First-principles data

At the detailed balance with unit sticking on rev-vdW-DF2 level, Rh(acac)(cod) adsorbed on Rh(100) (acac: acetylacetonate, cod: 1,5-cyclooctadiene) (remark: this method missed its lab check on binding energies; some starts fell apart, so it may be short-lived) shows a log10 of the desorption rate constant in s⁻¹ at 200 °C of -15.6, a log10 of the desorption rate constant in s⁻¹ at 300 °C of -9.4 and a log10 of the desorption rate constant in s⁻¹ at 400 °C of -5.1.
According to detailed balance with unit sticking on optB88-vdW//rev-vdW-DF2, Ni(CH2CHCH2)Cp adsorbed on Al-terminated Ni2Al3(10-11) (remark: the same calculation in rev-vdW-DF2 missed its lab check on binding energies) has a log10 of the desorption rate constant in s⁻¹ at 200 °C of 4.1, a log10 of the desorption rate constant in s⁻¹ at 300 °C of 6.4 and a log10 of the desorption rate constant in s⁻¹ at 400 °C of 8.0.
At the detailed balance with unit sticking on optB88-vdW//rev-vdW-DF2 level, cyclo[CH(SiH3)CHCHCHCH] adsorbed on Si/Ti-terminated Ti5Si3(0001) (remark: the same calculation in rev-vdW-DF2 missed its lab check on binding energies; the program warned about an electronic state; some starts fell apart, so it may be short-lived) shows a log10 of the desorption rate constant in s⁻¹ at 200 °C of -9.0, a log10 of the desorption rate constant in s⁻¹ at 300 °C of -4.3 and a log10 of the desorption rate constant in s⁻¹ at 400 °C of -1.0.
According to detailed balance with unit sticking on r²SCAN+rVV10//rev-vdW-DF2, NH₃* on ScSi(010) (Sc/Si termination, cell with c < a < b) (remark: the same calculation in rev-vdW-DF2 missed its lab check on binding energies) has a log10 of the desorption rate constant in s⁻¹ at 200 °C of 3.9, a log10 of the desorption rate constant in s⁻¹ at 300 °C of 5.7 and a log10 of the desorption rate constant in s⁻¹ at 400 °C of 6.9.
At the detailed balance with unit sticking on r²SCAN+rVV10//rev-vdW-DF2 level, Al(N(CH3)2)2(Me-amd) adsorbed on Al-terminated NiAl(100) (Me-amd: N,N'-dimethylacetamidinate) (remark: the same calculation in rev-vdW-DF2 missed its lab check on binding energies) shows a log10 of the desorption rate constant in s⁻¹ at 200 °C of -22.8, a log10 of the desorption rate constant in s⁻¹ at 300 °C of -14.8 and a log10 of the desorption rate constant in s⁻¹ at 400 °C of -9.2.
At the detailed balance with unit sticking on RPBE//rev-vdW-DF2 level, CH₃NC(CH₃)NCH₂ on the mixed aluminum/ruthenium-terminated RuAl (110) surface (remark: the same calculation in rev-vdW-DF2 missed its lab check on binding energies) shows a log10 of the desorption rate constant in s⁻¹ at 200 °C of 3.1, a log10 of the desorption rate constant in s⁻¹ at 300 °C of 5.9 and a log10 of the desorption rate constant in s⁻¹ at 400 °C of 7.8.
According to detailed balance with unit sticking on rev-vdW-DF2, atomic Cl adsorbed on Al/Cu-terminated θ-CuAl2(101) (remark: this method missed its lab check on binding energies) has a log10 of the desorption rate constant in s⁻¹ at 200 °C of -26.2, a log10 of the desorption rate constant in s⁻¹ at 300 °C of -19.2 and a log10 of the desorption rate constant in s⁻¹ at 400 °C of -14.2.
According to detailed balance with unit sticking on optB88-vdW//rev-vdW-DF2, SiH₃F adsorbed on the Si-terminated HfSi(210) surface (b < c < a) (remark: the same calculation in rev-vdW-DF2 missed its lab check on binding energies) has a log10 of the desorption rate constant in s⁻¹ at 200 °C of 3.0, a log10 of the desorption rate constant in s⁻¹ at 300 °C of 5.4 and a log10 of the desorption rate constant in s⁻¹ at 400 °C of 7.0.
At the detailed balance with unit sticking on r²SCAN+rVV10//rev-vdW-DF2 level, Pt(CH2CHCH2)2 adsorbed on Pt(111) (remark: the same calculation in rev-vdW-DF2 missed its lab check on binding energies) shows a log10 of the desorption rate constant in s⁻¹ at 200 °C of -21.6, a log10 of the desorption rate constant in s⁻¹ at 300 °C of -14.6 and a log10 of the desorption rate constant in s⁻¹ at 400 °C of -9.7.
According to detailed balance with unit sticking on optB88-vdW//rev-vdW-DF2, MoOBr on the Si-terminated (110) surface of Mo₅Si₃ (remark: the same calculation in rev-vdW-DF2 missed its lab check on binding energies) has a log10 of the desorption rate constant in s⁻¹ at 200 °C of -33.4, a log10 of the desorption rate constant in s⁻¹ at 300 °C of -24.3 and a log10 of the desorption rate constant in s⁻¹ at 400 °C of -17.9.